{"formula": "oxygen adsorbed on -3%-strained Pd(111) with a subsurface Ir layer", "xc": "r²SCAN (our DFT code, free layers: 2, k points: 12, layers: 4)", "O adsorption energy at 1/4 ML coverage [eV]": -1.30, "O adsorption energy (θ = 1/4 → 1/2 ML) [eV]": -0.481, "differential O chemisorption energy (1/2 → 1 ML) [eV]": 0.844, "change in work function at a coverage of 1/4 monolayer [eV]": 0.89, "ν_⊥(O) at 1/4 ML [cm-1]": 494}
{"formula": "O/Pb(111) system at an applied strain of +8%", "xc": "the mean of r²SCAN and BEEF-vdW", "remark": "the structure didn't stay intact", "O adsorption energy at 1/4 ML coverage [eV]": -1.56, "change in work function at a coverage of 1/4 monolayer [eV]": -0.13, "ν_⊥(O) at 1/4 ML [cm-1]": 200, "energy change on swapping the surface and subsurface layers under oxygen [eV/atom]": 0.00}
{"formula": "O adlayer on a monolayer Tc film on the Pt(111) substrate", "xc": "BEEF-vdW (VASP)", "O adsorption energy at 1/4 ML coverage [eV]": -3.53, "O adsorption energy (θ = 1/4 → 1/2 ML) [eV]": -3.24, "differential O chemisorption energy (1/2 → 1 ML) [eV]": -2.86, "change in work function at a coverage of 1/4 monolayer [eV]": 0.0076, "ν_⊥(O) at 1/4 ML [cm-1]": 449}
{"formula": "oxygen on a monolayer of Re on Ir on Re(0001) at -1% strain", "xc": "PET-MAD (a learned potential)", "O adsorption energy at 1/4 ML coverage [eV]": -4.34, "O adsorption energy (θ = 1/4 → 1/2 ML) [eV]": -4.30, "differential O chemisorption energy (1/2 → 1 ML) [eV]": -3.86, "ν_⊥(O) at 1/4 ML [cm-1]": 527}
{"formula": "O/Al(111) system at an applied strain of -4.9%", "xc": "r²SCAN (VASP, four layers)", "O adsorption energy at 1/4 ML coverage [eV]": -4.50, "O adsorption energy (θ = 1/4 → 1/2 ML) [eV]": -4.49, "differential O chemisorption energy (1/2 → 1 ML) [eV]": -4.79, "ν_⊥(O) at 1/4 ML [cm-1]": 434}
{"formula": "oxygen adsorbed on +2%-strained Al(111) with a subsurface Mo layer", "xc": "r²SCAN (our DFT code, four layers)", "O adsorption energy at 1/4 ML coverage [eV]": -4.34, "O adsorption energy (θ = 1/4 → 1/2 ML) [eV]": -4.67, "change in work function at a coverage of 1/4 monolayer [eV]": -0.10, "ν_⊥(O) at 1/4 ML [cm-1]": 365}
{"formula": "O adsorbed on monolayer Ni on Co(0001) under +5% strain", "xc": "PET-MAD (a learned potential)", "O adsorption energy at 1/4 ML coverage [eV]": -3.69, "O adsorption energy (θ = 1/4 → 1/2 ML) [eV]": -2.91, "differential O chemisorption energy (1/2 → 1 ML) [eV]": -1.34, "ν_⊥(O) at 1/4 ML [cm-1]": 499}
{"formula": "O adsorbed on monolayer Tc on Mo(110) under +6% strain", "xc": "r²SCAN (our DFT code, free layers: 2, layers: 4)", "O adsorption energy at 1/4 ML coverage [eV]": -3.83, "O adsorption energy (θ = 1/4 → 1/2 ML) [eV]": -3.78, "differential O chemisorption energy (1/2 → 1 ML) [eV]": -3.02, "ν_⊥(O) at 1/4 ML [cm-1]": 372}